Simulation summary

[r²SCAN+rVV10] LiAcOI2 (P4/nmm): highest zero-field quadrupole resonance frequency of the O nuclei = 0.084 MHz